* a-InGaO (In:Ga = 3:1), In atom (bonded to 5 O; to 6 O without the defect; 2.60 Å from the defect) at an O vacancy holding one H (charge +1; as H on metal; the missing O was bonded to 3 In; nearest metals In at 2.2 Å, In at 2.5 Å, In at 2.6 Å, In at 2.8 Å and Ga at 3.0 Å): r2SCAN meta-GGA (remark: not checked against measurements; a learned potential made the glass; without the cell's charged background, about 0.2 eV higher per unit of positive charge; with the core hole its sign may differ) In 1s BE shift (initial state only) vs. mean In BE of the defect-free film 0.53 eV, defect-induced initial-state shift in the In 1s binding energy of the same atom 0.36 eV
* amorphous In-Zn oxide (In:Zn = 2:1), In atom (bonded to 6 O; 3.80 Å from the defect) at an O vacancy holding two H (charge +2; as one H on metal and a hydroxyl; the missing O was bonded to 4 In; nearest metals In at 1.9 Å, In at 2.0 Å, In at 2.4 Å, In at 2.6 Å and In at 3.3 Å): r2SCAN meta-GGA (remark: not checked against measurements; a learned potential made the glass; includes a lasting rearrangement of the glass; without the cell's charged background, about 0.2 eV higher per unit of positive charge; with the core hole its sign may differ) In 1s BE shift (initial state only) vs. mean In BE of the defect-free film 0.03 eV, defect-induced initial-state shift in the In 1s binding energy of the same atom 0.01 eV
* a-InZnO (In:Zn = 5:1), In atom (bonded to 5 O; 3.87 Å from the defect) at an O vacancy holding one H (charge +1; as H on metal; the missing O was bonded to 3 In; nearest metals In at 2.0 Å, In at 2.3 Å, In at 2.3 Å, Zn at 3.0 Å and In at 3.4 Å): r2SCAN meta-GGA (remark: not checked against measurements; a learned potential made the glass; without the cell's charged background, about 0.2 eV higher per unit of positive charge; with the core hole its sign may differ) In 1s BE shift (initial state only) vs. mean In BE of the defect-free film -0.12 eV, defect-induced initial-state shift in the In 1s binding energy of the same atom 0.19 eV
* amorphous In2O3, In atom (bonded to 5 O; 2.66 Å from the defect) at an O vacancy (charge +2; the missing O was bonded to 4 In; nearest metals In at 2.5 Å, In at 2.5 Å, In at 2.5 Å, In at 2.7 Å and In at 3.5 Å): r2SCAN meta-GGA (remark: not checked against measurements; a learned potential made the glass; without the cell's charged background, about 0.2 eV higher per unit of positive charge; with the core hole its sign may differ) In 1s BE shift (initial state only) vs. mean In BE of the defect-free film 0.26 eV, defect-induced initial-state shift in the In 1s binding energy of the same atom 0.38 eV
* amorphous In-Ga oxide (In:Ga = 2:1), In atom (bonded to 6 O; 3.82 Å from the defect) at an O vacancy holding two H (charge 0; as two H on metals; the missing O was bonded to 1 In and 2 Ga; nearest metals Ga at 1.9 Å, Ga at 2.0 Å, In at 2.5 Å, In at 3.1 Å and In at 3.3 Å): r2SCAN meta-GGA (remark: not checked against measurements; a learned potential made the glass; with the core hole its sign may differ) In 1s BE shift (initial state only) vs. mean In BE of the defect-free film -0.11 eV, defect-induced initial-state shift in the In 1s binding energy of the same atom -0.07 eV
* amorphous indium gallium zinc oxide with an atomic ratio of In:Ga:Zn = 3:2:1, In atom (bonded to 6 O; 2.92 Å from the defect) at an O vacancy (charge +2; the missing O was bonded to 4 In; nearest metals In at 2.3 Å, In at 2.5 Å, In at 2.6 Å, In at 2.9 Å and In at 3.2 Å): r2SCAN meta-GGA (remark: not checked against measurements; a learned potential made the glass; without the cell's charged background, about 0.2 eV higher per unit of positive charge; with the core hole its sign may differ) In 1s BE shift (initial state only) vs. mean In BE of the defect-free film -0.03 eV, defect-induced initial-state shift in the In 1s binding energy of the same atom -0.05 eV
* amorphous indium gallium zinc oxide with an atomic ratio of In:Ga:Zn = 2:3:1, In atom (bonded to 6 O; 2.85 Å from the defect) at an O vacancy holding two H (charge +2; as one H on metal and a hydroxyl; the missing O was bonded to 1 In and 2 Ga; nearest metals Ga at 1.9 Å, In at 2.1 Å, Ga at 2.5 Å, In at 3.1 Å and Ga at 3.5 Å): r2SCAN meta-GGA (remark: not checked against measurements; a learned potential made the glass; without the cell's charged background, about 0.2 eV higher per unit of positive charge; with the core hole its sign may differ) In 1s BE shift (initial state only) vs. mean In BE of the defect-free film 0.76 eV, defect-induced initial-state shift in the In 1s binding energy of the same atom 0.52 eV
* a-InGaZnO4 cooled at a rate of 3 × 10¹² K/s, In atom (with a share of the trapped electrons; neighbours O at 2.26, 2.32, 2.33 and 2.51 Å; nearest metal Zn at 2.93 Å; 1.63 Å from the defect) at an O vacancy (charge 0; the missing O was bonded to 1 In, 1 Ga and 1 Zn; nearest metals Zn at 1.5 Å, In at 1.6 Å, Ga at 2.6 Å, Ga at 3.3 Å and In at 3.7 Å): r2SCAN meta-GGA (remark: not checked against measurements; a learned potential made the glass; with the core hole its sign may differ) In 1s BE shift (initial state only) vs. mean In BE of the defect-free film 0.33 eV, defect-induced initial-state shift in the In 1s binding energy of the same atom -0.01 eV